Er₃GaS₆ (Cmc2₁) by r2SCAN → maximum polar LO phonon wavenumber 387 1/cm
beta-MgMoO₄ by r2SCAN → maximum polar LO phonon wavenumber 1025 1/cm
WMo3Se2S6 (P-6m2) by r²SCAN and r²SCAN+rVV10 → maximum polar LO phonon wavenumber 467 1/cm
InTe (P6̄m2) by r²SCAN and r²SCAN+rVV10 → maximum polar LO phonon wavenumber 167 1/cm
Tb₂Se₃ (Pnma) by r2SCAN → maximum polar LO phonon wavenumber 211 1/cm
LiCo₂P₃O₁₀ (P2₁/m) by r²SCAN+U and HSE06 → maximum polar LO phonon wavenumber 1267 1/cm
BaFe(BO3)2 (P-1) by r²SCAN+U and HSE06 → maximum polar LO phonon wavenumber 1375 1/cm
MnGa2Se4 (I-4) by r²SCAN and PBEsol+U → maximum polar LO phonon wavenumber 270 1/cm
Cs₃CoCl₅ (I4/mcm) by r²SCAN+U+rVV10 and HSE06 → maximum polar LO phonon wavenumber 332 1/cm
Sn₂SiS₄ (P2₁/c) by r²SCAN and r²SCAN+rVV10 → maximum polar LO phonon wavenumber 561 1/cm
BaNiP2O7 (P-1) by r²SCAN+U and HSE06 → maximum polar LO phonon wavenumber 1259 1/cm
CaMoF6 (R-3) by r²SCAN+U and HSE06 → maximum polar LO phonon wavenumber 663 1/cm
orthorhombic perovskite NdCoO₃ by r²SCAN+U → maximum polar LO phonon wavenumber 674 1/cm
Sr2LaInTe4 (P2/m) by r²SCAN and r²SCAN+rVV10 → maximum polar LO phonon wavenumber 163 1/cm
Cu₂HgSiS₄ (I4̄2m) by r2SCAN → maximum polar LO phonon wavenumber 521 1/cm
CaMnF₅ (C2/c) by r²SCAN+U and HSE06 → maximum polar LO phonon wavenumber 732 1/cm
Bi₂Te₂Se (P2₁/m) by r²SCAN and r²SCAN+rVV10 → maximum polar LO phonon wavenumber 167 1/cm
CsHSeO₄ (P2₁/c) by r2SCAN → maximum polar LO phonon wavenumber 2923 1/cm
YInO₃ (Pnma) by r2SCAN → maximum polar LO phonon wavenumber 663 1/cm
MgNiSiO4 (Pnma) by r²SCAN+U and HSE06 → maximum polar LO phonon wavenumber 1061 1/cm
As₂Se₅ (Fdd2) by r²SCAN and r²SCAN+rVV10 → maximum polar LO phonon wavenumber 301 1/cm
La₆MoO₁₂ (R3̄) by r2SCAN → maximum polar LO phonon wavenumber 632 1/cm
V₂O₅ (P2₁/c) by r²SCAN and r²SCAN+rVV10 → maximum polar LO phonon wavenumber 1094 1/cm
La₄As₂O₃S₆ (Iba2) by r2SCAN → maximum polar LO phonon wavenumber 503 1/cm